Simulation summary

With r2SCAN, we obtain for the complex formed by a C atom occupying a Si lattice site and a F atom occupying an O lattice site in low quartz (SiO2) (q = -1) a Bader charge of Si (one atom 1.3 Å from the defect's centre) of 3.15 e, a Bader charge of O (one atom 1.8 Å from the defect's centre) of -1.42 e, a Bader charge of O (one atom 2.0 Å from the defect's centre) of -1.40 e, a Bader charge of O (one atom 2.4 Å from the defect's centre) of -1.62 e, a Bader charge of O (one atom 2.5 Å from the defect's centre) of -1.42 e and a Bader charge of O (one atom 2.6 Å from the defect's centre) of -1.61 e.
With r2SCAN on r2SCAN+rVV10 geometries, we obtain for a Si atom (in ClH3NSi; bonded to H, N and Cl, and to N of the surface) of the adsorbed product of the step N-SiHCl2* + NH3 → N-SiHCl(NH2)* + HCl (earlier: SiHCl3 binds at N-H and loses Cl as HCl) on β-Si3N4 (0001) facet functionalized with NH2 at 6.0/nm² and NH at 6.0/nm² (surface coverage 0.67 nm⁻²) (remark: the product may have lower forms) a Bader charge of Si (ground state) of 2.94 e, a Bader charge of Si (with the core hole, counting its charge) of 2.60 e and an adsorbate's gain of Bader electrons with the core hole (which overstates the charge transfer) of 0.35.
With r2SCAN on r2SCAN+rVV10 geometries, we obtain for a surface Si atom (bonded to 3 Si, and to Si of the adsorbate; 0.3 Å below the adsorbate-free surface's top heavy atom) beside reacted SiH3(NiPr2) (split into C6H16NSi (on Si) and H (on Si)) on bare Si(100) p(2×2) surface with tilted dimers (surface coverage 0.85 nm⁻²) (remark: other products may be lower) a Bader charge of Si (ground state) of 0.02 e and a Bader charge of Si (with the core hole, counting its charge) of -1.41 e.
Calculations on a Si atom (bonded to N and 3 C) of intact adsorbed SiMe3(NMe2) on hydroxyl-covered monoclinic HfO2(-111) with OH densities of 2.3 nm⁻² (terminal) and 2.3 nm⁻² (bridging) (surface coverage 0.76 nm⁻²) with r2SCAN on r2SCAN+rVV10 geometries yield a Bader charge of Si (ground state) of 2.83 e, a Bader charge of Si (with the core hole, counting its charge) of 2.00 e and an adsorbate's gain of Bader electrons with the core hole (which overstates the charge transfer) of 0.11.
Calculations on P on Si's site next to a vacancy of Si in 4H-SiC (space group P63mc) (4H polytype, charge -3, on the Si site with 4 C at 1.88 to 1.89 Å and the Si site with 4 C at 1.89 to 1.90 Å) with r2SCAN yield a Bader charge of Si (mean over 2 atoms 3.4 Å from the defect's centre) of 2.75 e, a Bader charge of C (one atom 3.4 Å from the defect's centre) of -2.63 e and a Bader charge of Si (mean over 2 atoms 4.0 Å from the defect's centre) of 2.75 e.
Calculations on a surface Si atom (bonded to 4 Ni and Si, and to Ni of the adsorbate; level with the adsorbate-free surface's top heavy atom) beside reacted Ni(CO)4 (split into C3NiO3 (on Ni and Si) and CO (on Ni)) on bare NiSi(010), in the setting Pnma, whose b is the shortest axis (coverage 0.89 per nm²) with r2SCAN on r2SCAN+rVV10 geometries (remark: the thin slab distorts; the surface is metastable, as it has a lower form; other products may be lower) yield a Bader charge of Si (ground state) of 0.44 e and a Bader charge of Si (with the core hole, counting its charge) of -0.38 e.
With r2SCAN on r2SCAN+rVV10 geometries, we obtain for a Si atom (in C3H9Si; bonded to 3 C, and to O of the surface) of the adsorbed product of the step O-H* + SiMe3(NMe2) → O-SiMe3* + HNMe2 on GaAs(110), with one OH on each top Ga and one H on each top As (coverage 0.74 per nm²) (remark: the surface is metastable, as it has a lower form; the product may have lower forms) a Bader charge of Si (ground state) of 2.92 e, a Bader charge of Si (with the core hole, counting its charge) of 2.25 e and an adsorbate's gain of Bader electrons with the core hole (which overstates the charge transfer) of 0.24.
With r2SCAN, we obtain for a Si atom occupying an Al lattice site in Ti2AlC (space group No. 194) a Bader charge of Si of -1.48 e, a magnetic moment of Si of 0.0 μB, a relaxation volume of -4.1 Å³, a shortest Si-Ti distance of 2.85 Å and a shortest Si-Al distance of 3.09 Å.